We ran HSE06 on a Sb-for-In substitution (Sb$_\text{In}$) in zinc-blende InAs (F$\bar{4}$3m, no. 216) (charge +2) and found that its nearest-neighbor Sb–As distance (4 As atoms) is 2.63 Å and its Sb–As bond-stretching force constant (4 nearest As neighbours) is 5.5 eV/Å².